{"formula": "fluorinated bixbyite In2O3(111), with 10.1 F per nm²", "case": "etch step *InF3 + *O + HF(g) + HF(g) → *InF3-F + *O-H + HF(g) (HF splitting its H-F bond over InF3 and O, with a second HF as the proton's relay), at a site with one In that starts bonded to O at 2.09, O at 2.17, O at 2.29, F at 2.11, F at 2.16 and F at 2.24 Å, 1.78 nm² cell", "xc": "RPBE//r²SCAN+rVV10", "remark": "not checked against measurements; the surface has many forms, and lower ones may exist", "E(slab with both reactants co-adsorbed) − E(slab) − ΣE(isolated molecules) [eV]": -0.47}
{"formula": "amorphous SiO2 with 4.1 OH per nm²", "case": "etch step (*O)SiF3 + HF(g) + iPrOH(g) → *OH + CH3(CH(CH3)(OH))(g) + SiF4(g) (HF breaking the last Si-O back bond, with iPrOH as the proton's relay; once the site has reacted with 2 HF), at the Si that starts bonded to F at 1.56, F at 1.57, F at 1.57 and O at 1.60 Å, whose 1.60 Å bond breaks, 1.45 nm² cell", "xc": "HSE06-D3(BJ)//r²SCAN+rVV10 with a ωB97M-V cluster correction", "remark": "not checked against measurements; one patch of a glass that a learned potential made; one site of one small amorphous model; the surface is metastable, as it has a lower form", "E(slab with both reactants co-adsorbed) − E(slab) − ΣE(isolated molecules) [eV]": -1.28, "relative energy of the separated products (separated reactants = 0) [eV]": -0.16, "energy of the adsorbed products relative to the separated reactants [eV]": -0.75, "energy cost of releasing both volatile products from the surface into the gas phase [eV]": 0.59}